An O atom (in Cl3H3HfO4Ta; bonded to H and Ta) of the adsorbed product of the step Ta-O-H* + HfCl4 → Ta-O-HfCl3* + HCl (earlier: TaCl5 binds at O-H and loses Cl as HCl, then H2O replaces the grafted group's Cl with OH, releasing HCl (four times)) on α-cristobalite SiO2(101) with 4.9 single silanols per nm² (coverage 0.61 per nm²) was studied in r2SCAN on r2SCAN+rVV10 geometries (remark: the product may have lower forms), where its net Bader charge of the oxygen atom in the ground state equals -1.19 e, its Bader charge of O with the core hole (hole charge included) equals -0.86 e and its Bader electrons gained by the adsorbate upon core-hole creation (overestimates the charge transfer) equals 0.15.
A surface O atom (bonded to 2 Hf, and to Mo of the adsorbate; 0.1 Å above the adsorbate-free surface's top heavy atom) beside reacted MoO2Cl2 (split into ClMoO2 (on Hf and O) and Cl (on Hf)) on bare m-HfO$_2$(001) surface (θ = 0.95 nm⁻²) was studied in r2SCAN on r2SCAN+rVV10 geometries (remark: the surface is metastable, as it has a lower form; other products may be lower), where its net Bader charge of the oxygen atom in the ground state equals -1.21 e and its Bader charge of O with the core hole (hole charge included) equals -0.77 e.
A surface O atom (bonded to H and Al, and to P of the adsorbate; donating 2 H bonds to O; 0.5 Å above the adsorbate-free surface's top heavy atom) beside intact adsorbed PF5 on hydroxylated α-Al2O3(0001), with 15.3 bridging OH per nm² (coverage 0.73 per nm²) was studied in r2SCAN on r2SCAN+rVV10 geometries (remark: at best metastable, as a reacted form is lower; a bond of the surface opens), where its net Bader charge of the oxygen atom in the ground state equals -1.47 e and its Bader charge of O with the core hole (hole charge included) equals -0.94 e.